Simulation summary

Ru5V3(1 0 0) surface (Pbam), 13.0 Å thick film | PBEsol | near-Fermi-level density of states (DOS, window half-width ≈ 0.2 eV): 0.708 states/eV per atom
Zn3Sr2(1 1 0) surface (Cmce), 7.4 Å thick film | PBEsol | near-Fermi-level density of states (DOS, window half-width ≈ 0.2 eV): 0.714 states/eV per atom
VMo2 (P21/m), (010) surface, 10.9 Å film | LDA | near-Fermi-level density of states (DOS, window half-width ≈ 0.2 eV): 0.907 states/eV per atom
Ti2Zr2C3N(11-20) surface (R-3m), 6.3 Å thick film | LDA | near-Fermi-level density of states (DOS, window half-width ≈ 0.2 eV): 0.452 states/eV per atom
Ga2ZnPd2Y(11-20) surface (P-3m1), 8.5 Å thick film | rev-vdW-DF2 (remark: doubtful) | near-Fermi-level density of states (DOS, window half-width ≈ 0.2 eV): 0.481 states/eV per atom
RhHfSi(0 0 1) surface (Pnma), 11.1 Å thick film | PBEsol | near-Fermi-level density of states (DOS, window half-width ≈ 0.2 eV): 0.776 states/eV per atom
Al2Sr(11-20) surface (P6/mmm), 13.9 Å thick film | PBEsol | near-Fermi-level density of states (DOS, window half-width ≈ 0.2 eV): 0.747 states/eV per atom
BiSc2O2(1 0 1) surface (I4/mmm), 10.5 Å thick film | HSE12 (remark: doubtful) | near-Fermi-level density of states (DOS, window half-width ≈ 0.2 eV): 0.076 states/eV per atom
LaAg2Zn (R-3m), (11-20) surface, 4.6 Å film | HSE06 | near-Fermi-level density of states (DOS, window half-width ≈ 0.2 eV): 0.769 states/eV per atom
NiAu4Cu5 (P4/mmm), (110) surface, 6.2 Å film | PBEsol | near-Fermi-level density of states (DOS, window half-width ≈ 0.2 eV): 0.565 states/eV per atom
Zn4Pd3Mg2(1 0 0) surface (C2/m), 8.3 Å thick film | vdW-DF-cx | near-Fermi-level density of states (DOS, window half-width ≈ 0.2 eV): 0.326 states/eV per atom
Sc2SbS(11-20) surface (R3m), 3.7 Å thick film | mBEEF | near-Fermi-level density of states (DOS, window half-width ≈ 0.2 eV): 0.626 states/eV per atom